r²SCAN+D3(BJ) run on InAs, (110) thin film, about 9 Å thick finished: electron affinity χ = 4.09 eV
r2SCAN run on maslovite (PtBiTe), Se incorporated on the Te sublattice, 1 in 8 finished: lattice parameter a = 6.700 Å, mean distance between the dopant and its 4 nearest neighbours = 2.753 Å, ΔV/V (per-atom volumes) = -1.075 %
PBE run on ordered Ge1.5Sn1.5N4 [P-6, hexagonal] finished: VRH shear modulus G = 51.84 GPa, isotropic Young's modulus in the Voigt–Reuss–Hill (VRH) scheme = 132.9 GPa, single-crystal elastic constant C11 = 162.8 GPa, single-crystal elastic constant C12 = 81.19 GPa, single-crystal elastic constant C13 = 40.76 GPa, single-crystal elastic constant C33 = 269.1 GPa
HSE06 run on dolomite-type BaB2TiO6 [R-3, rhombohedral] finished: calculated maximum gap around the Fermi energy = 4.172 eV, calculated gap between the highest occupied and lowest unoccupied levels = 4.172 eV
r2SCAN run on β-Ge3N4, (0001) slab, 7.7 Å film finished: electron affinity χ = 5.03 eV
SevenNet-0 (machine-learned potential) run on GaAl3N4 [Cm], neutral Ga vacancy, under -2.25% of biaxial strain in the (001) plane ({10-11} on the underlying hexagonal axes), 32-atom cell, from the pure elements finished: defect formation energy = 6.32 eV
LDA run on ordered Sn1.5Ge0.5C [P3m1, trigonal], B incorporated on the C sublattice (site 1 of 4), 25% B finished: near-Fermi-level density of states (DOS, window half-width ≈ 0.4 eV) = 0.179 states/eV per atom
SevenNet-0 (machine-learned potential) run on ordered AuAl1.25Ga0.75 [P-43m, cubic], neutral vacant Ga site, 24-atom cell, from the pure elements finished: defect formation energy = 0.72 eV
r2SCAN run on alpha-cristobalite SiO2 [P43212], (001) surface, 15.5 Å film finished: E_vac − E_VBM = 8.21 eV; vs measured: SiO2 (amorphous): ionisation energy = 9.4 eV
PBEsol run on CsInO2 [P63/mmc], neutral O vacancy, 32-atom cell finished: average outward movement of the atoms coordinating the defect site = -0.004 Å, maximum host-atom displacement Δr_max = 0.046 Å
PET-OMat-S (machine-learned potential) run on Zn5CdS6 [P31m, trigonal] finished: excess enthalpy over a mechanical mixture of P63mc CdS and P63mc ZnS = 6.536 meV per atom
r2SCAN run on LaScSi2O7 [C2, monoclinic], neutral La self-interstitial, 33-atom cell finished: total spin magnetic moment of the cell = 1 μB, largest single-site spin moment (m_max) = 0.210 μB